Relaxed structures from a DFT study of a C vacancy near the interface of nitrided SiO2 on the polar faces of 4H-SiC

They can include metastable forms and reference structures, such as a clean host or a free molecule. Learned potentials proposed many of the starting structures, and made any amorphous part.

A periodic cell (C82H3N13O62Si122, charge +2), relaxed in HSE06:
282
Lattice="11.0972 0 0 -0.4268 11.089 0 -0.4669 -0.38 26.8402" pbc="T T T"
C 7.991 0.697 0.558
C 2.034 2.061 0.73
C 3.287 7.29 0.696
C 0.205 7.943 0.685
C 10.129 2.942 0.827
C 6.34 6.513 0.765
C 1.222 5.056 0.883
N 8.374 8.777 0.926
N 5.408 9.565 0.892
N 10.544 10.968 0.922
N 5.01 1.375 0.951
N 7.1 3.606 1.01
N 4.208 4.284 1.019
N 9.248 5.82 1.045
N 2.452 10.248 0.966
Si 9.729 1.131 1.315
Si 5.025 7.854 1.282
Si 1.994 8.55 1.336
Si 10.053 9.286 1.304
Si 7.102 10.008 1.263
Si 1.581 0.324 1.365
Si 6.685 1.891 1.357
Si 3.762 2.583 1.375
Si 0.772 3.329 1.433
Si 8.776 4.136 1.436
Si 5.851 4.777 1.444
Si 2.95 5.521 1.436
Si 8.049 7.072 1.404
Si 4.139 10.755 1.373
Si -0.15 6.249 1.47
C 9.685 1.131 3.227
C 4.994 7.772 3.208
C 1.993 8.496 3.239
C 10.128 9.236 3.222
C 7.13 10.026 3.199
C 1.579 0.377 3.261
C 6.712 1.85 3.257
C 3.716 2.588 3.276
C 0.75 3.332 3.306
C 8.834 4.085 3.344
C 2.887 5.563 3.309
C -0.114 6.286 3.329
C 7.981 7.055 3.319
C 4.143 10.73 3.263
C 5.863 4.825 3.351
Si 8.84 10.483 3.848
Si 6.274 0.133 3.884
Si 3.287 0.864 3.898
Si 0.303 1.6 3.889
Si 8.406 2.335 3.889
Si 5.426 3.072 3.9
Si 2.458 3.827 3.916
Si 10.565 4.562 3.92
Si 7.564 5.327 3.862
Si 4.578 6.072 3.905
Si 1.597 6.789 3.912
Si 9.705 7.54 3.903
Si 6.689 8.305 3.857
Si 3.707 9.006 3.868
Si 0.726 9.738 3.877
C 6.274 0.13 5.786
C 3.293 0.87 5.792
C 0.3 1.605 5.781
C 8.399 2.348 5.782
C 5.445 3.087 5.79
C 2.449 3.835 5.801
C 10.545 4.579 5.8
C 4.595 6.069 5.793
C 1.593 6.79 5.802
C 9.691 7.523 5.791
C 6.686 8.269 5.767
C 3.711 9 5.777
C 0.727 9.73 5.776
C 8.834 10.476 5.757
Si 1.583 0.365 6.405
Si 9.704 1.096 6.404
Si 6.704 1.84 6.436
Si 3.712 2.588 6.423
Si 0.746 3.32 6.418
Si 8.917 3.996 6.439
Si 2.863 5.557 6.428
Si -0.113 6.306 6.427
Si 4.983 7.793 6.437
Si 2.009 8.514 6.432
Si 10.126 9.271 6.422
Si 7.132 10.009 6.419
Si 4.138 10.724 6.423
Si 5.731 4.784 6.466
Si 8.006 7.167 6.455
C 1.584 0.362 8.278
C 9.687 1.101 8.271
C 6.705 1.857 8.308
C 3.734 2.602 8.289
C 0.735 3.337 8.286
C 8.809 4.103 8.265
C 5.864 4.824 8.302
C 2.881 5.562 8.294
C -0.131 6.309 8.288
C 7.975 7.024 8.297
C 4.99 7.778 8.312
C 2.006 8.51 8.322
C 10.119 9.258 8.303
C 7.125 9.991 8.3
C 4.138 10.724 8.311
Si -0.113 -0.106 8.945
Si 7.986 0.625 8.946
Si 2.034 2.072 8.896
Si 10.103 2.826 8.868
Si 7.127 3.577 8.949
Si 1.165 5.096 8.9
Si 9.281 5.808 8.944
Si 8.416 8.786 8.947
Si 4.993 1.359 8.951
Si 4.128 4.32 8.96
Si 6.261 6.555 8.957
Si 3.284 7.281 8.97
Si 0.296 8.024 8.964
Si 5.416 9.497 8.959
Si 2.429 10.234 8.965
C 2.044 2.067 10.745
C 10.079 2.84 10.704
C 1.166 5.11 10.748
C -0.11 -0.096 10.837
C 7.986 0.632 10.828
C 4.991 1.365 10.832
C 7.138 3.598 10.824
C 9.271 5.801 10.827
C 6.275 6.543 10.833
C 8.412 8.775 10.825
C 5.412 9.483 10.845
C 4.15 4.329 10.851
C 3.279 7.27 10.861
C 0.278 8.017 10.857
C 2.421 10.229 10.864
Si 0.732 3.336 11.146
Si 9.707 1.143 11.442
Si 6.697 1.871 11.448
Si 8.864 4.065 11.446
Si 7.989 7.047 11.442
Si 1.589 0.395 11.514
Si 3.703 2.598 11.47
Si 5.866 4.822 11.488
Si 2.844 5.542 11.5
Si -0.119 6.277 11.5
Si 4.983 7.752 11.503
Si 1.983 8.496 11.494
Si 10.118 9.281 11.483
Si 7.115 9.999 11.461
Si 4.137 10.725 11.47
C 0.728 3.329 12.864
C 9.725 1.173 13.328
C 6.681 1.887 13.305
C 7.998 7.06 13.294
C 7.107 10.009 13.335
C 4.135 10.712 13.349
C 3.685 2.614 13.365
C 8.902 4.05 13.35
C 5.905 4.832 13.388
C 2.822 5.501 13.423
C -0.13 6.252 13.438
C 4.967 7.72 13.411
C 1.965 8.484 13.366
C 10.109 9.314 13.379
C 1.59 0.418 13.487
Si 6.253 0.164 13.95
Si 0.356 1.84 13.892
Si 8.404 2.358 13.926
Si 2.207 3.735 13.883
Si -0.375 4.383 13.901
Si 7.665 5.333 13.925
Si 3.68 8.982 13.931
Si 8.8 10.556 13.946
Si 3.334 0.89 14.007
Si 5.419 3.129 13.996
Si 9.676 7.585 13.961
Si 6.698 8.264 13.971
Si 4.55 5.959 14.06
Si 1.565 6.734 14.088
Si 0.717 9.742 14.071
C 0.732 3.298 15.177
H 6.712 8.26 15.448
O 7.965 5.459 15.528
O 3.48 8.941 15.546
O 3.642 0.975 15.621
O 8.39 2.192 15.558
O 8.546 10.745 15.571
N 6.3 0.419 15.682
N 5.373 3.108 15.747
O 4.549 5.67 15.689
N 9.501 7.784 15.664
N 0.734 9.425 15.805
N 1.634 6.797 15.855
Si 7.92 0.759 16.195
Si 5.055 1.472 16.295
H 0.719 3.268 16.264
Si 2.128 8.439 16.292
Si 8.995 6.324 16.432
Si 5.016 4.498 16.741
O 10.368 5.448 16.675
Si -0.62 8.781 16.698
Si 0.613 6.257 17.177
O 6.132 5.182 17.701
O 8.231 6.768 17.749
O 0.03 7.684 17.71
O 7.91 0.871 17.769
O 3.929 3.932 17.838
O 2.582 8.434 17.813
O 9.786 9.705 17.823
O 4.904 1.522 17.905
Si 6.885 6.348 18.528
O 1.156 5.657 18.6
O 5.971 7.673 18.697
O 0.281 0.663 18.836
Si 3.997 2.588 18.759
O 2.517 1.987 18.958
Si 10.017 10.479 19.221
Si 7.621 0.375 19.271
O 6.027 10.336 19.311
Si 2.466 8.857 19.354
O 2.068 10.421 19.374
Si 1.724 0.743 19.571
Si 5.535 8.837 19.736
O 8.999 -0.26 19.775
O 7.451 5.803 19.93
Si 0.687 6.374 20.023
O 3.946 8.772 19.977
O 7.415 1.716 20.142
O 10.151 6.202 20.126
O 1.428 7.835 20.079
O 4.618 2.79 20.226
O -0.376 9.826 20.566
Si 8.813 5.502 20.748
O 8.931 3.876 20.855
O 6.212 8.463 21.147
O 1.43 0.871 21.172
Si 7.92 2.699 21.334
O 1.205 5.665 21.392
Si 5.133 2.61 21.741
Si 0.215 10.689 21.828
O 6.551 3.376 21.894
O 5.436 1.072 22.175
O 8.574 6.103 22.223
O 7.62 10.411 22.169
O 8.642 1.834 22.506
Si 6.616 9.204 22.502
O 10.538 0.066 22.78
O 4.004 3.121 22.766
O 1.261 9.923 22.808
Si 8.981 0.33 22.996
Si 1.309 5.775 22.99
O 5.339 9.813 23.276
O 7.342 8.146 23.439
Si 5.288 0.233 23.545
O 1.844 4.365 23.539
Si 7.735 6.598 23.483
O 2.363 6.906 23.461
O 6.402 5.701 23.695
O -0.074 6.114 23.751
O 3.733 0.209 23.903
Si 3.195 3.663 24.035
Si 2.037 10.356 24.162
O 8.635 0.026 24.573
O 4.589 7.316 24.747
O 6.141 0.867 24.799
O 4.196 4.682 24.801
Si 5.296 5.858 24.842
O 8.644 6.531 24.805
Si 2.991 7.522 24.799
O 2.55 9.049 24.943
O 1.519 0.136 25.147
O 2.653 2.55 25.086
Si 10.131 6.053 25.089
O -0.048 2.169 25.247
O 8.271 2.373 25.386
Si 7.607 0.867 25.501
O 9.984 4.481 25.508
Si 1.436 1.658 25.679
Si 9.737 2.92 25.833
O 2.523 6.712 26.145
O -0.3 7.138 26.143
O 6.119 5.842 26.239
H 0.794 4.684 26.634

A periodic cell (C82H3N13O62Si122, charge +1, net moment 1 μB), relaxed in HSE06:
282
Lattice="11.0972 0 0 -0.4268 11.089 0 -0.4669 -0.38 26.8402" pbc="T T T"
C 7.998 0.727 0.559
C 2.045 2.085 0.739
C 3.297 7.308 0.702
C 0.215 7.966 0.686
C 10.134 2.971 0.84
C 6.351 6.537 0.768
C 1.237 5.077 0.891
N 8.389 8.82 0.889
N 5.415 9.586 0.89
N 10.556 11.001 0.917
N 5.018 1.397 0.956
N 7.111 3.632 1.02
N 4.228 4.308 1.037
N 9.261 5.845 1.036
N 2.46 10.269 0.967
Si 9.737 1.159 1.325
Si 5.035 7.873 1.291
Si 2.002 8.568 1.342
Si 10.061 9.317 1.296
Si 7.113 10.035 1.258
Si 1.59 0.348 1.375
Si 6.693 1.919 1.369
Si 3.776 2.607 1.392
Si 0.778 3.353 1.449
Si 8.065 7.111 1.388
Si 4.148 10.775 1.381
Si 8.78 4.169 1.466
Si 5.874 4.805 1.483
Si 2.967 5.539 1.455
Si -0.141 6.268 1.476
C 9.688 1.158 3.229
C 5.003 7.786 3.209
C 2.001 8.51 3.241
C 10.143 9.269 3.209
C 7.138 10.057 3.187
C 1.587 0.398 3.265
C 6.717 1.873 3.262
C 3.726 2.608 3.286
C 0.753 3.353 3.319
C 2.903 5.579 3.324
C -0.104 6.303 3.33
C 8.004 7.121 3.262
C 4.149 10.745 3.267
C 8.83 4.126 3.364
C 5.899 4.856 3.383
Si 6.701 8.335 3.842
Si 8.846 10.505 3.847
Si 6.28 0.152 3.886
Si 3.294 0.88 3.906
Si 0.306 1.619 3.896
Si 8.406 2.366 3.903
Si 5.439 3.097 3.921
Si 2.462 3.842 3.931
Si 10.556 4.582 3.941
Si 7.602 5.435 3.94
Si 4.603 6.08 3.932
Si 1.607 6.8 3.92
Si 9.721 7.573 3.888
Si 3.716 9.015 3.872
Si 0.736 9.756 3.878
C 6.692 8.282 5.748
C 6.272 0.119 5.785
C 3.286 0.861 5.797
C 0.296 1.608 5.787
C 8.392 2.325 5.79
C 5.418 3.05 5.803
C 2.436 3.833 5.812
C 10.491 4.58 5.818
C 4.642 6.038 5.816
C 1.603 6.779 5.808
C 9.715 7.545 5.772
C 3.716 8.987 5.778
C 0.733 9.734 5.775
C 8.838 10.476 5.753
Si 8.003 7.089 6.333
Si 1.58 0.364 6.405
Si 9.695 1.096 6.402
Si 6.694 1.825 6.434
Si 3.704 2.581 6.427
Si 0.716 3.331 6.422
Si 2.893 5.548 6.432
Si -0.121 6.303 6.419
Si 5.003 7.776 6.428
Si 2.011 8.507 6.429
Si 10.128 9.267 6.411
Si 7.135 9.997 6.407
Si 4.137 10.714 6.419
Si 8.797 4.011 6.452
Si 5.835 4.724 6.489
C 7.97 6.993 8.238
C 1.578 0.352 8.28
C 9.684 1.091 8.273
C 6.7 1.843 8.314
C 3.724 2.589 8.298
C 0.727 3.329 8.293
C 8.807 4.077 8.294
C 5.842 4.795 8.342
C 2.879 5.551 8.301
C -0.136 6.301 8.285
C 4.993 7.765 8.309
C 2.004 8.501 8.321
C 10.117 9.246 8.296
C 7.123 9.977 8.292
C 4.135 10.713 8.311
Si -0.12 -0.119 8.938
Si 7.983 0.611 8.939
Si 4.988 1.349 8.948
Si 2.026 2.063 8.894
Si 10.093 2.818 8.871
Si 1.16 5.088 8.894
Si 9.268 5.792 8.926
Si 6.265 6.53 8.938
Si 8.408 8.752 8.911
Si 5.416 9.483 8.949
Si 7.121 3.565 8.963
Si 4.125 4.308 8.968
Si 3.285 7.269 8.962
Si 0.291 8.012 8.953
Si 2.425 10.224 8.959
C 2.038 2.054 10.747
C 10.077 2.823 10.712
C 1.16 5.098 10.748
C -0.116 -0.111 10.835
C 7.983 0.617 10.827
C 4.985 1.353 10.835
C 7.133 3.579 10.839
C 9.264 5.789 10.82
C 6.274 6.53 10.827
C 8.407 8.755 10.806
C 5.408 9.471 10.841
C 4.139 4.315 10.863
C 3.276 7.258 10.86
C 0.275 8.005 10.853
C 2.417 10.217 10.863
Si 0.727 3.324 11.144
Si 9.703 1.129 11.437
Si 6.693 1.855 11.447
Si 8.861 4.052 11.441
Si 7.985 7.033 11.432
Si 7.114 9.982 11.447
Si 1.583 0.382 11.507
Si 3.696 2.586 11.47
Si 5.86 4.809 11.483
Si 2.837 5.53 11.497
Si -0.127 6.265 11.489
Si 4.982 7.738 11.492
Si 1.979 8.483 11.486
Si 10.111 9.265 11.468
Si 4.134 10.712 11.464
C 0.727 3.318 12.865
C 9.722 1.16 13.328
C 6.678 1.872 13.308
C 7.994 7.048 13.29
C 7.105 9.996 13.329
C 4.131 10.699 13.348
C 3.681 2.601 13.37
C 8.899 4.039 13.351
C 5.901 4.821 13.389
C 2.817 5.49 13.426
C -0.136 6.24 13.435
C 4.963 7.708 13.406
C 1.96 8.472 13.364
C 10.104 9.301 13.372
C 1.585 0.406 13.486
Si 6.25 0.149 13.944
Si 0.352 1.829 13.889
Si 8.401 2.346 13.922
Si 2.203 3.724 13.884
Si -0.379 4.371 13.896
Si 7.661 5.322 13.92
Si 3.676 8.969 13.924
Si 8.796 10.543 13.939
Si 3.33 0.876 14.005
Si 5.416 3.117 13.992
Si 9.672 7.574 13.953
Si 6.694 8.252 13.962
Si 4.546 5.949 14.055
Si 1.559 6.722 14.083
Si 0.711 9.73 14.062
C 0.727 3.287 15.178
H 6.709 8.25 15.441
O 7.958 5.451 15.527
O 3.477 8.926 15.542
O 3.639 0.961 15.623
O 8.387 2.18 15.556
O 8.543 10.73 15.568
N 6.297 0.404 15.682
N 5.372 3.098 15.748
O 4.548 5.664 15.69
N 9.499 7.775 15.661
N 0.729 9.417 15.801
N 1.625 6.787 15.855
Si 7.918 0.747 16.187
Si 5.054 1.46 16.289
H 0.712 3.258 16.265
Si 2.122 8.43 16.283
Si 8.986 6.319 16.427
Si 5.014 4.49 16.735
O 10.357 5.442 16.686
Si -0.624 8.774 16.692
Si 0.604 6.253 17.175
O 6.124 5.177 17.706
O 8.219 6.769 17.743
O 0.023 7.679 17.711
O 7.91 0.863 17.763
O 3.927 3.926 17.836
O 2.576 8.43 17.808
O 9.787 9.7 17.823
O 4.901 1.513 17.902
Si 6.877 6.347 18.525
O 1.15 5.657 18.603
O 5.962 7.671 18.703
O 0.269 0.666 18.835
Si 3.992 2.58 18.75
O 2.509 1.985 18.944
Si 10.012 10.476 19.22
Si 7.617 0.372 19.264
Si 2.458 8.858 19.345
O 6.02 10.336 19.307
O 2.058 10.422 19.363
Si 1.716 0.744 19.562
Si 5.527 8.84 19.737
O 8.991 -0.27 19.771
O 7.445 5.808 19.929
Si 0.68 6.379 20.021
O 3.937 8.776 19.973
O 7.413 1.715 20.133
O 10.144 6.205 20.124
O 1.42 7.841 20.074
O 4.607 2.778 20.222
O -0.379 9.834 20.571
Si 8.807 5.505 20.747
O 8.923 3.878 20.845
O 1.429 0.879 21.164
O 6.201 8.475 21.151
Si 7.911 2.702 21.326
O 1.198 5.676 21.393
Si 5.123 2.611 21.738
Si 0.213 10.703 21.831
O 6.54 3.383 21.877
O 5.438 1.078 22.177
O 8.57 6.1 22.224
O 7.625 10.415 22.17
O 8.63 1.842 22.499
Si 6.617 9.212 22.506
O 10.535 0.088 22.775
O 3.995 3.127 22.758
O 1.26 9.944 22.812
Si 8.976 0.342 23.001
Si 1.303 5.788 22.994
O 5.347 9.826 23.286
O 7.346 8.148 23.432
O 1.839 4.375 23.531
Si 7.737 6.599 23.489
O 2.358 6.918 23.462
Si 5.294 0.247 23.555
O 6.403 5.705 23.697
O -0.08 6.131 23.75
O 3.738 0.219 23.905
Si 3.19 3.673 24.032
Si 2.037 10.372 24.17
O 8.631 0.041 24.574
O 4.59 7.326 24.723
O 6.149 0.89 24.798
O 4.193 4.694 24.785
Si 5.293 5.869 24.843
O 8.648 6.541 24.806
Si 2.993 7.532 24.801
O 2.55 9.06 24.939
O 2.652 2.561 25.081
Si 10.137 6.068 25.099
O 1.522 0.154 25.15
O -0.046 2.182 25.258
O 8.284 2.391 25.383
Si 7.613 0.89 25.514
O 9.998 4.495 25.504
Si 1.439 1.675 25.696
Si 9.743 2.939 25.852
O 2.538 6.724 26.147
O -0.291 7.158 26.14
O 6.106 5.854 26.238
H 0.815 4.7 26.642

A periodic cell (C82H3N13O62Si122), relaxed in HSE06:
282
Lattice="11.0972 0 0 -0.4268 11.089 0 -0.4669 -0.38 26.8402" pbc="T T T"
C 8.002 0.753 0.562
C 3.305 7.324 0.708
C 0.22 7.986 0.689
C 2.053 2.107 0.751
C 6.359 6.559 0.769
C 10.135 2.998 0.856
C 1.247 5.095 0.9
N 8.399 8.858 0.858
N 5.42 9.605 0.888
N 10.563 11.031 0.915
N 5.024 1.416 0.962
N 7.118 3.654 1.029
N 9.27 5.866 1.03
N 2.464 10.287 0.969
N 4.243 4.33 1.052
Si 9.742 1.185 1.337
Si 5.042 7.889 1.298
Si 2.008 8.585 1.348
Si 10.066 9.345 1.29
Si 7.121 10.06 1.254
Si 1.596 0.368 1.387
Si 6.698 1.946 1.383
Si 3.786 2.63 1.41
Si 8.077 7.145 1.373
Si 4.154 10.793 1.389
Si 0.781 3.376 1.468
Si 8.779 4.199 1.5
Si 5.891 4.83 1.516
Si 2.978 5.555 1.472
Si -0.136 6.285 1.484
C 9.69 1.183 3.235
C 8.02 7.179 3.216
C 5.008 7.8 3.208
C 2.006 8.521 3.243
C 10.154 9.299 3.198
C 7.144 10.087 3.177
C 1.593 0.417 3.271
C 6.72 1.893 3.269
C 3.734 2.627 3.298
C 0.752 3.373 3.334
C 2.915 5.593 3.338
C -0.098 6.317 3.332
C 4.152 10.758 3.271
C 8.817 4.167 3.392
C 5.927 4.885 3.407
Si 6.709 8.366 3.828
Si 8.851 10.525 3.848
Si 6.284 0.171 3.889
Si 3.301 0.895 3.915
Si 0.307 1.636 3.907
Si 8.404 2.394 3.925
Si 5.451 3.121 3.942
Si 2.464 3.855 3.946
Si 1.612 6.807 3.929
Si 9.733 7.602 3.873
Si 3.723 9.022 3.875
Si 0.743 9.772 3.88
Si 10.54 4.6 3.967
Si 7.627 5.546 4.023
Si 4.624 6.087 3.954
C 6.695 8.305 5.729
C 6.268 0.107 5.785
C 3.284 0.853 5.803
C 0.294 1.608 5.794
C 8.389 2.288 5.803
C 5.404 3.023 5.815
C 2.425 3.831 5.824
C 10.432 4.578 5.839
C 4.695 6.009 5.835
C 1.612 6.766 5.814
C 9.734 7.562 5.754
C 3.72 8.973 5.78
C 0.739 9.735 5.774
C 8.844 10.472 5.751
Si 7.994 7.032 6.197
Si 1.579 0.363 6.405
Si 9.69 1.089 6.403
Si 6.687 1.804 6.432
Si 3.701 2.575 6.431
Si 0.685 3.341 6.427
Si 2.925 5.538 6.435
Si -0.135 6.295 6.411
Si 5.025 7.76 6.419
Si 2.013 8.497 6.426
Si 10.131 9.26 6.4
Si 7.137 9.99 6.396
Si 4.137 10.702 6.417
Si 8.642 4.009 6.477
Si 5.974 4.659 6.502
C 7.966 6.958 8.183
C 1.576 0.34 8.283
C 9.685 1.074 8.279
C 6.698 1.825 8.32
C 3.72 2.574 8.305
C 0.723 3.317 8.302
C 8.81 4.041 8.326
C 2.882 5.537 8.306
C -0.139 6.288 8.283
C 4.999 7.75 8.306
C 2.005 8.488 8.321
C 10.117 9.232 8.29
C 7.125 9.962 8.286
C 4.135 10.698 8.312
C 5.837 4.764 8.365
Si 7.984 0.592 8.935
Si 4.987 1.335 8.946
Si 2.023 2.052 8.892
Si 10.088 2.804 8.877
Si 1.159 5.076 8.888
Si 9.257 5.768 8.905
Si 6.273 6.503 8.916
Si 0.289 7.996 8.944
Si 8.403 8.715 8.876
Si 5.419 9.466 8.94
Si -0.551 10.953 8.933
Si 7.121 3.546 8.981
Si 4.13 4.293 8.968
Si 3.291 7.255 8.954
Si 2.424 10.21 8.954
C 10.081 2.802 10.722
C 1.158 5.083 10.748
C -0.116 -0.129 10.835
C 7.984 0.599 10.829
C 4.984 1.337 10.838
C 2.037 2.039 10.75
C 9.262 5.773 10.814
C 6.276 6.514 10.82
C 0.275 7.99 10.85
C 8.405 8.733 10.789
C 5.408 9.456 10.838
C 7.131 3.558 10.857
C 4.135 4.298 10.87
C 3.277 7.243 10.858
C 2.417 10.202 10.863
Si 0.726 3.309 11.143
Si 9.704 1.111 11.435
Si 6.693 1.835 11.449
Si 8.862 4.035 11.437
Si 7.985 7.015 11.421
Si 7.116 9.962 11.435
Si 1.582 0.366 11.501
Si 3.695 2.571 11.468
Si 5.858 4.793 11.478
Si 2.836 5.515 11.492
Si -0.13 6.25 11.478
Si 4.985 7.721 11.48
Si 1.979 8.467 11.479
Si 10.107 9.246 11.455
Si 4.134 10.696 11.459
C 0.73 3.305 12.866
C 9.722 1.143 13.331
C 6.678 1.853 13.313
C 7.994 7.032 13.286
C 7.105 9.978 13.325
C 4.131 10.683 13.348
C 3.681 2.585 13.374
C 8.9 4.025 13.354
C 5.9 4.807 13.39
C 2.816 5.477 13.428
C -0.137 6.226 13.434
C 4.964 7.693 13.402
C 1.959 8.457 13.362
C 10.102 9.284 13.367
C 1.585 0.391 13.486
Si 6.25 0.131 13.941
Si 0.353 1.815 13.887
Si 8.403 2.331 13.919
Si 2.204 3.71 13.884
Si -0.379 4.357 13.893
Si 7.66 5.308 13.916
Si 9.671 7.558 13.946
Si 3.676 8.952 13.917
Si 8.795 10.526 13.934
Si 3.329 0.861 14.002
Si 5.417 3.102 13.988
Si 4.546 5.936 14.049
Si 6.694 8.235 13.955
Si 1.557 6.707 14.077
Si 0.709 9.716 14.053
C 0.728 3.274 15.179
H 6.708 8.232 15.435
O 7.954 5.44 15.528
O 3.477 8.909 15.539
O 3.639 0.945 15.624
O 8.388 2.165 15.556
O 8.54 10.711 15.568
N 6.296 0.387 15.684
N 5.373 3.085 15.749
O 4.547 5.654 15.689
N 9.5 7.762 15.659
N 0.727 9.406 15.798
N 1.62 6.775 15.856
Si 7.917 0.731 16.181
Si 5.054 1.446 16.285
H 0.71 3.244 16.266
Si 2.119 8.418 16.275
Si 8.982 6.309 16.423
Si 5.014 4.48 16.73
O 10.35 5.431 16.697
Si -0.625 8.763 16.688
Si 0.6 6.244 17.174
O 6.118 5.172 17.709
O 8.214 6.763 17.74
O 0.019 7.67 17.712
O 7.914 0.852 17.759
O 3.926 3.918 17.834
O 2.571 8.427 17.803
O 9.791 9.689 17.825
O 4.898 1.502 17.9
Si 6.872 6.344 18.522
O 1.146 5.652 18.607
Si 3.989 2.571 18.744
O 5.96 7.67 18.706
O 0.26 0.663 18.835
O 2.502 1.981 18.935
Si 10.009 10.469 19.22
Si 7.616 0.367 19.26
Si 2.452 8.857 19.337
O 6.014 10.336 19.306
O 2.052 10.421 19.359
Si 1.709 0.743 19.557
Si 5.522 8.84 19.738
O 8.558 10.806 19.769
O 7.439 5.812 19.93
Si 0.674 6.38 20.02
O 3.931 8.776 19.968
O 7.415 1.713 20.126
O 10.137 6.208 20.123
O 1.414 7.843 20.071
O 4.598 2.766 20.218
O -0.38 9.838 20.576
Si 8.801 5.508 20.748
O 8.916 3.88 20.839
O 1.426 0.884 21.158
O 6.192 8.484 21.155
Si 7.904 2.703 21.32
O 1.19 5.685 21.395
Si 5.114 2.61 21.737
Si 0.21 10.712 21.835
O 6.531 3.386 21.863
O 5.437 1.081 22.18
O 8.567 6.099 22.225
O 7.625 10.421 22.171
O 8.622 1.848 22.495
Si 6.616 9.219 22.511
O 10.529 0.101 22.772
O 3.985 3.13 22.752
O 1.258 9.961 22.817
Si 8.97 0.352 23.007
Si 1.296 5.799 22.998
O 5.351 9.837 23.295
O 7.35 8.151 23.426
O 1.834 4.383 23.525
Si 7.737 6.601 23.494
O 2.349 6.929 23.463
Si 5.298 0.258 23.566
O 6.403 5.709 23.697
O -0.086 6.144 23.75
O 3.741 0.229 23.907
Si 3.184 3.681 24.03
Si 2.037 10.387 24.18
O 8.624 0.053 24.576
O 4.588 7.335 24.697
O 6.154 0.909 24.798
O 4.189 4.704 24.77
Si 5.29 5.878 24.844
O 8.649 6.549 24.808
Si 2.992 7.541 24.803
O 2.55 9.069 24.936
O 2.648 2.57 25.077
Si 10.14 6.08 25.11
O 1.523 0.172 25.154
O -0.047 2.193 25.273
O 8.293 2.406 25.383
Si 7.617 0.91 25.529
O 10.008 4.507 25.501
Si 1.438 1.691 25.714
Si 9.745 2.957 25.873
O 2.552 6.734 26.149
O -0.284 7.175 26.137
O 6.092 5.867 26.236
H 0.83 4.712 26.651
